Ru(0001)-p(2×2)-O (θ = 1/4, hcp sites), surface Ru atom (bonded to H, O and 9 Ru; 1.1 Å below the adsorbate-free surface's top heavy atom; one of 2 alike) beside reacted B2H6 (split into B2H5 (on Ru) and H (on Ru)), coverage 0.99 × 10¹⁴ cm⁻²; r2SCAN ΔSCF on r2SCAN+rVV10 geometries (remark: its lab check passed, but had no case like this; other products may be lower); Ru 3d5/2 core-level binding energy (CLBE, Fermi-level reference, aligned to one measured peak) 280.09 eV; Ru 3d5/2 chemical shift referenced to the substrate's own Ru 3d5/2 line 0.09 eV; initial-state contribution to the Ru 3d5/2 core-level shift relative to the substrate peak 0.15 eV; final-state term of ΔEB(Ru 3d5/2) relative to the substrate peak -0.06 eV
crystalline Si3Ge (P-4m2) with 7.5×10²⁰ cm⁻³ of Al impurities at 6.25% Ge-site occupancy, ordered alloy, periodically repeated neutral dopants, lattice constants fixed at the undoped r2SCAN values; DFT (r2SCAN) (remark: not checked against measurements); mean stress-free linear lattice strain 0.080 %; (c − c₀)/c₀ expected on cell optimisation 0.166 %; linear strain transverse to c on releasing the cell constraint 0.037 %; relative change in lattice parameter per unit dopant concentration 1.06 Å^3; calculated bandgap shift caused solely by the dopants' lattice strain -0.001 eV
amorphous InGaZnO4 of low density (5.24 g/cm³), O atom (bonded to 2 In and 2 Zn; 2.87 Å from the defect) at an O vacancy holding one H (charge +1; as H on metal; the missing O was bonded to 2 In and 1 Zn; nearest metals In at 2.0 Å, In at 2.1 Å, Zn at 2.2 Å, Zn at 3.1 Å and Ga at 3.2 Å); DFT (r2SCAN) (remark: such values missed their lab check; a learned potential made the glass); C_Q(¹⁷O) -1.81 MHz; asymmetry parameter of the nuclear quadrupole interaction 0.44
ion-pair production in the gas phase (e + ZrF4(CO) → CO⁺ + ZrF4⁻ + e); PBE0-D3(BJ)//ωB97X-D3(BJ) (remark: not checked against measurements); thermodynamic threshold (T = 0 K) 13.69 eV
aqueous reaction in which a water molecule, assisted by NH3, cleaves the Si-F bond of Si(OH)3-F, explicit solvation by 3 further H2O, 1 mol dm⁻³ etchant, by an associative mechanism; r2SCAN-D4/SMD//B3LYP-D4 (remark: this method missed its lab check); Gibbs free energy barrier at 25 °C (largest rise from the reactants or any preceding minimum) 31.1 kJ mol⁻¹; log₁₀(k_TST/s⁻¹) per bond (25 °C, [etchant] = 1 M) 7.4
MoOCl3* + BH2* → MoOCl2* + BH2Cl* on Mo(110); RPBE//rev-vdW-DF2 (remark: only an estimate, as no saddle converged); barrier height from the separately adsorbed reactants 1.05 eV
glassy Al2SiO5, reaction Si-O + NH3 → Si-NH2 + H-O of one molecule with one Si-O bond, reacted state of one typical bond of 1.57 Å, first shell of 4 O around the attacked Si and 1 Si + 1 Al around the departing O, whose bond angle is 162°; r2SCAN+rVV10 (remark: a learned potential made the glass; other bonds change too; the attacked bond doesn't fully break); atoms-in-molecules (AIM) charge on the Si undergoing attack 3.22 e; Bader effective charge of the departing O atom -1.49 e; net Bader charge on the reacting molecule's N -1.64 e; net atomic charge of the transferred H from Bader analysis 0.64 e
clean (110) facet of W, reaction HfCl4 → HfCl3* + Cl* at a full inhibitor layer of 3-hexyne (bound by hexyne → C6H9* + ½ H2; 3.4 per nm²), lateral cell area: 1.48 nm²; r2SCAN+rVV10 (remark: not checked against measurements); energy change of reaction from isolated reactants to adsorbed products 0.69 eV
H loss from Ta(NH)I2* to give TaNI2* and H* on the N-terminated (10-11) facet of epsilon-TaN; harmonic transition-state theory on rev-vdW-DF2 (remark: this method missed its lab check on barriers); log₁₀ of the forward rate constant kf (s⁻¹) at 200 °C 3.4; log₁₀ of the forward rate constant kf (s⁻¹) at 300 °C 5.1; log₁₀ of the forward rate constant kf (s⁻¹) at 400 °C 6.3; log10 of the reverse rate constant in s⁻¹ at 300 °C, per site at unit coverages -1.2
amorphous In-Ga-Zn oxide (In:Ga:Zn = 2:2:1), In atom (bonded to 5 O; to 4 O without the defect; 2.64 Å from the defect) at interstitial H (charge -1; as a hydroxyl; nearest metals In at 2.6 Å, In at 2.6 Å, In at 2.7 Å, Ga at 2.8 Å and In at 2.8 Å); HSE06 on r2SCAN geometries (remark: such values missed their lab check, which had only other elements; a learned potential made the glass; it may ionize in a larger cell; metals trap two of the electrons, and in HSE06 such forms are almost never as stable as charge +1); ¹¹⁵In nuclear quadrupole coupling constant (C_Q) -340 MHz
alpha-Al2O3 (space group R-3c), Ga on Al's site, net spin 1 μB at charge +1 and 0 μB at charge 0; hybrid DFT (HSE06) (remark: from an extrapolated curve; such values missed their lab check); energy released on relaxing charge state +1 from the equilibrium geometry of charge state 0 to its own 1.17 eV; electron–phonon coupling strength (Huang–Rhys factor) in charge state +1, from the geometry of charge state 0 21
Cl-covered Si(001)-2×1, reaction PH3(g) + Cl* → PH2* + HCl(g) (exchange with a surface group; the two bonds swap partners) at a surface Si atom, 2.36 nm² cell; ωB97M-V//r2SCAN+rVV10 (remark: not checked against measurements); activation barrier relative to the adsorbed state 1.14 eV; ETS relative to separated reactants 0.99 eV; reverse activation barrier with an intermediate as starting state 0.11 eV